Calculated properties

According to DFT-PBEsol, Re replacing Mo at a ⟨100⟩ dislocation of edge character in molybdenum in #229 (Burgers vector ⟨100⟩, line along ⟨011⟩, glide plane (011), one defect per 8.9 Å of line) (remark: the same calculation in r2SCAN missed its lab check in other metals) has an E<sub>b</sub> to the dislocation, positive if attractive of 0.46 eV. At the DFT (LDA) level, Sn-substituted Pca2₁ Hf<sub>0.5</sub>Zr<sub>0.5</sub>O<sub>2</sub>, 6.25% of cation sites ((111) film at 0% biaxial strain, one quasi-random Hf15Zr15Sn2O64 cell, lowest unconstrained path found for polarization reversal in 32 formula units) (remark: not checked against measurements) shows a ferroelectric switching energy barrier of 50.7 meV per formula unit. At the r2SCAN molecular dynamics level, the recoil ejection of Hf from the surface of bare a-HfO<sub>2</sub> modified by 2:1 Br-for-O replacement (2.5/nm²) (kick along the outward normal to the Hf atom, which has 3 Hf-O and 4 Hf-Br bonds to the surface and lies 1.62 Å below the highest atom, 1.19 nm² cell at 0 K, one trajectory after a recoil of 12.24 eV, the departing fragment being the kicked atoms with any ligands that hung on them, less any that have broken away) (remark: may be off, as the trajectory didn't conserve energy well; a learned potential made the glass) shows a force pulling the departing fragment back at t = 335.92 fs of 1.67 eV/Å, a force pulling the departing fragment back at t = 434.92 fs of 0.87 eV/Å, a force pulling the departing fragment back at t = 710.91 fs of -0.50 eV/Å and a force pulling the departing fragment back at t = 848.9 fs of 0.66 eV/Å. At the LAK on r2SCAN geometries level, an O atom (neighbours Ga at 1.90 Å (which has 3 O), In at 2.19 Å (6 O), In at 2.30 Å (6 O), In at 2.34 Å (5 O); 2.59 Å from the defect) at an O vacancy holding one H (charge +1; as H on metal; the missing O was bonded to 2 In and 1 Ga; nearest metals Ga at 1.9 Å, In at 2.1 Å, In at 2.2 Å, In at 3.4 Å and In at 3.6 Å) in amorphous InGaO_x (In/Ga = 2/1) (remark: such values missed their lab check; a learned potential made the glass) shows a ¹⁷O C_Q of -2.10 MHz and an electric-field-gradient (EFG) asymmetry η of 0.50.